DFT results

CdZn5S5Se (space group No. 156) / r2SCAN+D3(BJ) / calculated electronic band gap 1.8 eV
Cd2SnPbPAs3 (space group P1) / HSE06 / calculated electronic band gap 0.0 eV
In2Al2NAs3 (space group No. 115) / HSE06 / calculated electronic band gap 0.5 eV
Y3Sc2InN6 (space group C2/m), +3.6% uniaxial strain along [010] / HLE17 / calculated electronic band gap 1.1 eV